Calculated properties

r²SCAN+rVV10 gives Ag6TaVS8 (P-4m2) a theoretical SOC-corrected band gap of 0.97 eV.
r2SCAN predicts that HfGaAl (Imma) has a theoretical SOC-corrected band gap of 0.00 eV.
HSE06 predicts that Y4GeSiTe2 (P2/m) has a theoretical SOC-corrected band gap of 0.00 eV.
r2SCAN gives Sc5Ir4In (P4/mmm) a theoretical SOC-corrected band gap of 0.00 eV.
r²SCAN+rVV10 gives Cu6TaNbTe8 (P-4m2) a theoretical SOC-corrected band gap of 1.02 eV.
r2SCAN gives HfZr2Cu3Al3 (Amm2) a theoretical SOC-corrected band gap of 0.00 eV.
HSE06 gives La8O8Te3Se (P4/mmm) a theoretical SOC-corrected band gap of 2.55 eV.
r2SCAN gives FeNiPt2 (Cmmm) a theoretical SOC-corrected band gap of 0.00 eV.
r²SCAN+rVV10 gives VAsTe4 (C2/m) a theoretical SOC-corrected band gap of 0.00 eV.
r2SCAN predicts that NiPt6Zn (P4/mmm) has a theoretical SOC-corrected band gap of 0.00 eV.
r²SCAN+rVV10 predicts that SbTe3 (P4/mmm) has a theoretical SOC-corrected band gap of 0.00 eV.
r2SCAN gives PaRuPH (P4/nmm) a theoretical SOC-corrected band gap of 0.00 eV.